Computed values

bixbyite indium oxide [#206], H interstitial defect neighboring a N-on-O substitution, charge +1, spin 1/2, about C1 symmetry, nucleus: In with 5 O at 2.14 to 2.32 Å and 1 N at 2.15 Å, 2.15 Å from the atom with the most spin | r²SCAN on HSE06 geometries (remark: this charge is never the stable one; the isotropic part lacks core polarization) | isotropic hyperfine coupling constant a_iso for ¹¹⁵In -201 MHz | ¹¹⁵In anisotropic HF coupling A_aniso (A∥ = A_iso + 2A_aniso) -3.38 MHz